Calculated properties

Calculations on Ca5Ge3 (I4/mcm, tetragonal) (geometry optimized at the r²SCAN level) with r2SCAN + SOC + Boltzmann transport with a constant mean free path (remark: not checked against measurements; the structure isn't fully relaxed; its Fermi surface is small, so slight doping could change this greatly) yield a transverse orbital magnetoresistance Δρ/ρ (averaged over three axes, with field times mean free path at 100 T nm) of 2.3 %, a transverse orbital magnetoresistance Δρ/ρ (averaged over three axes, with field times mean free path at 1000 T nm) of 110 %, a longitudinal orbital magnetoresistance Δρ/ρ (averaged over three axes, with field times mean free path at 100 T nm) of 0.46 % and a longitudinal orbital magnetoresistance Δρ/ρ (averaged over three axes, with field times mean free path at 1000 T nm) of 6.7 %.